First-principles data

According to RPA+rSE@PBEsol//r2SCAN+rVV10, dimethylaluminum chloride on clean In0.5Ga0.5As(110) (not dissociated, surface concentration 0.69E14 cm-2) (remark: not checked against measurements; the alloy is an ordered stand-in; counts from the monomer, though the vapour can be largely dimers) has an Ead (negative values indicate attraction to the surface) of -1.63 eV.
At the rev-vdW-DF2//r2SCAN+rVV10 level, Zr(NEt2)4 adsorbed on hydroxylated α-Al2O3(0001), with 15.3 bridging OH per nm² (not dissociated, surface concentration 0.73E14 cm-2) (remark: not checked against measurements) shows an Ead (negative values indicate attraction to the surface) of -0.97 eV.
At the rev-vdW-DF2 level, MoBr4 on Br-precovered Mo(110) (5.3 Br/nm²) (cell cross-section 1.12 nm^2) (remark: this method missed its lab check on clean surfaces; it may split as it lands) shows an adsorption energy, with more negative values meaning stronger binding of -3.54 eV.
At the rev-vdW-DF2 level, GeCl4 on the Ru(0001) surface covered by one monolayer of H occupying fcc threefold hollows (not dissociated, surface concentration 0.99E14 cm-2) (remark: not checked against measurements) shows an Ead (negative values indicate attraction to the surface) of -0.38 eV.
At the HSE06-D3//r2SCAN+rVV10 level, N,N'-diisopropylacetamidine adsorbed on α-cristobalite SiO2(101) with 4.9 single silanols per nm² (not dissociated, surface concentration 0.61E14 cm-2) (remark: the same calculation in r2SCAN+rVV10 missed its lab check) shows an Ead (negative values indicate attraction to the surface) of -1.23 eV.
According to RPBE//rev-vdW-DF2, adsorbed NO on Si-terminated tetragonal MoSi2(112) (remark: the same calculation in rev-vdW-DF2 missed its lab check; the surface itself rearranges) has an adsorption energy, with more negative values meaning stronger binding of -1.74 eV and a ΔE_form with NH3, H2O and H2 gases as the energy reference of 2.35 eV.
At the r2SCAN+rVV10//rev-vdW-DF2 level, CH3CH(CH3)NH2 adsorbed on the Rh(111) surface (remark: the same calculation in rev-vdW-DF2 missed its lab check; the slab's lower magnetic state isn't used) shows an adsorption energy, with more negative values meaning stronger binding of -1.63 eV and a ΔE_form with CH4, NH3 and H2 gases as the energy reference of 0.71 eV.
According to RPBE-D3//r2SCAN+rVV10, In(NMe2)3 adsorbed on hydroxylated wurtzite ZnO(10-10), with 3.0 terminal OH, 3.0 bridging OH and 3.0 H2O per nm² (not dissociated, surface concentration 0.75E14 cm-2) (remark: not checked against measurements; counts from the monomer, though the vapour can be largely dimers; at best metastable, as a reacted form is lower in r2SCAN+rVV10; a bond of the surface opens) has an Ead (negative values indicate attraction to the surface) of -1.66 eV.
At the ωB97M-V//r2SCAN+rVV10 level, SiH2 on β-Si3N4(0001) with surface coverages of 6.0 NH2/nm² and 6.0 NH/nm² (not dissociated, surface concentration 0.67E14 cm-2) (remark: not checked against measurements) shows an Ead (negative values indicate attraction to the surface) of -1.70 eV.
At the RPBE-D3//r2SCAN+rVV10 level, Si(OEt)4 adsorbed on amorphous HfO2 with 6.7 OH per nm² (not dissociated, surface concentration 0.84E14 cm-2) (remark: not checked against measurements; one small patch, and a learned potential made the glass; a bond of the surface opens) shows an Ead (negative values indicate attraction to the surface) of -1.44 eV.
According to HSE06-D3//r2SCAN+rVV10, GaN(0001) with three Cl for every four top Ga atoms and adsorbed SiH4 (not dissociated, surface concentration 0.95E14 cm-2) (remark: not checked against measurements; the slab has an unscreened polarization field) has an Ead (negative values indicate attraction to the surface) of -0.22 eV.
According to r2SCAN+rVV10, Zr(NEtMe)4 adsorbed on Si(100)-(2×1), with one H on each dimer atom (coverage 0.42 per nm², intact) (remark: not checked against measurements) has an Ead (negative values indicate attraction to the surface) of -0.71 eV.
According to optB88-vdW//rev-vdW-DF2, CH3CCH* on Si-terminated PtSi(011) (setting with b < a < c) (remark: the same calculation in rev-vdW-DF2 missed its lab check) has an adsorption energy, with more negative values meaning stronger binding of -2.22 eV and a formation energy ΔEf with respect to gaseous CH4 and H2 of 2.55 eV.
According to ωB97M-V//r2SCAN+rVV10, NiCp2 adsorbed on hydroxylated monoclinic ZrO2(-111), with 4.5 bridging OH per nm² (coverage 0.75 per nm², intact) (remark: not checked against measurements) has an Ead (negative values indicate attraction to the surface) of -0.96 eV.
According to RPBE//rev-vdW-DF2, cyclo[C(CH2CH3)(SiCl3)CHCHCHCH] adsorbed on Si-terminated IrSi(011) (axes b < a < c) (remark: the same calculation in rev-vdW-DF2 missed its lab check) has an adsorption energy, with more negative values meaning stronger binding of -0.10 eV and a ΔE_form (ref. CH4(g), SiH4(g), HCl(g), H2(g)) of 6.10 eV.
According to r2SCAN+rVV10//rev-vdW-DF2, Cl adatom on Ni(111) (remark: the same calculation in rev-vdW-DF2 missed its lab check) has an adsorption energy, with more negative values meaning stronger binding of -3.95 eV and a formation energy ΔEf with respect to gaseous HCl and H2 of -1.68 eV.